{"formula": "cubic BN", "case": "Be–C complex (Be_B–C_N), ground-state structure at each charge state q", "xc": "hybrid DFT (HSE06)", "remark": "the pair may not be bound; not checked against measurements", "ε(-/2-) − E_v [eV]": 3.28, "linear pressure coefficient of ε(-1/-2) − E_VBM [meV/GPa]": 4, "pressure coefficient of the energy separation from the (-1/-2) level up to the CBM [meV/GPa]": 0}